Q: What does r²SCAN+rVV10 give for an isolated slab with 8 metal-atom layers built from bulk Fm-3m HfO<sub>2</sub> in the (111) orientation (clean surface, symmetry-constrained) (remark: not checked against measurements; keeps its phase only while its symmetry is held)?
A: The mean surface M–(μ_3-O) bond distance is 2.20 Å, the average Bader charge of surface O_3c is -1.35 e, the mean surface M–(μ_4-O) bond distance is 2.17 Å and the average Bader charge of surface O_4c is -1.35 e.

Task: estimate the r²SCAN+rVV10 result for an isolated slab with 8 metal-atom layers built from bulk ferroelectric Pca21 Hf<sub>0.5</sub>Zr<sub>0.5</sub>O<sub>2</sub> in the (011) orientation (bare slab with optimized in-plane lattice, c as the polar axis, Hf planes alternating with Zr planes, areas and positive/negative faces defined as cut) (remark: not checked against measurements; the film left that phase as it relaxed, and what it became depends on the search).
Answer: mean M–(μ_3-O) bond distance on the face with positive bound charge 2.13 Å and mean Bader charge q<sub>B</sub> of μ_3-O at the surface on the positive side of the polarization -1.31 e